According to r2SCAN meta-GGA, EuPtAl2 (R-3m) has a mean atomic volume of 21.7 A^3/atom.
According to MACE-MPA-0 (machine-learned potential), BaIrRhO6 (P312) has a polycrystalline shear modulus in the Voigt-Reuss-Hill approximation of 27.51 GPa, an E_Hill of 74.21 GPa, a single-crystal elastic constant C11 of 145.8 GPa, a single-crystal elastic constant C12 of 80.21 GPa, a single-crystal elastic constant C13 of 49.69 GPa and a single-crystal elastic constant C33 of 106.2 GPa.